Simulation summary

When orthorhombic Cu₄SnGeS₂Te₄ (#31) (m/n superlattice, m = 2, n = 2) is calculated with HSE06, the volume is 24.9 Å³/atom.